Simulation summary

wurtzite GaN (P6$_3$mc, #186), $\mathrm{Li_{Ga}}$–$\mathrm{Sn_{Ga}}$ complex, charge 0, spin 1/2, about C1 symmetry, nucleus: Ga with 4 N at 1.92 to 1.95 Å, 1.95 Å from the atom with the most spin by DFT-HSE06 => e²qQ/h for ⁶⁹Ga 14.7 MHz, η$_{EFG}$ 0.65, Voronoi atomic spin population ρ -0.004 electrons, site-projected net spin of s character (PAW sphere) -0.005 electrons, p-orbital spin population in the atom's PAW sphere -0.011 electrons, d-projected spin magnetization within the atom's PAW sphere 0.010 electrons
β-Si3N4(0001) with 6.0 NH2 and 6.0 NH per nm², band of the antisymmetric C-H stretch of CH3 bonded to N (mixed with the antisymmetric C-H stretch of CH3 bonded to C; the higher in wavenumber of 2 such; 2 modes per cell) at the reacting site after the step N-H* + Mo(NtBu)2(NMe2)2 → N-Mo(NtBu)2(NMe2)* + HNMe2, 1.5 nm² cell by r²SCAN+rVV10 (remark: such values missed their lab check in r2SCAN+rVV10; the product may have lower forms) => min. harmonic freq. in the band 3074 1/cm, ω$_{harm}$ (highest mode of the band) 3104 1/cm